Simulation summary

compound & system & method & shortest C-Ir distance [Å] & Bader charge of the C solute [e] & expansion normal to the boundary, relative to the clean one [Å] \\
\hline
C at the Σ5 (210)[001] symmetric tilt grain boundary in fcc Ir & interstitial, 1.21 solute atoms per nm² & r²SCAN & 2.04 & -0.63 & 0.06 \\